Simulation summary

Compound & Space group & System & Method & Formation energy E$_f$ [eV] \\
\hline
B$_4$Mn$_2$Ta & Immm & neutral B vacancy, site 4i at 0 0 0.43, B-rich & DFT-r2SCAN & 1.37 \\
O$_4$SZn & Pnma & neutral S vacancy, S-rich & DFT-r2SCAN & 9.07 \\
La$_6$MoO$_{12}$ & R$\bar{3}$ & neutral Mo vacancy, Mo-rich & DFT-r2SCAN & 13.78 \\
θ-Al$_2$O$_3$ & - & neutral O vacancy, site 4i at 0.5 0 0.76, O-rich & DFT-r2SCAN & 6.78 \\